First-principles data

Task: estimate the DFT (PBEsol) result for RuFe₃Si₄ (R3) (-1% equibiaxial strain in (0001)).
Answer: E(ε) − E(0) 3.455 meV/atom and mean in-plane stress (negative in compression) -4.875 GPa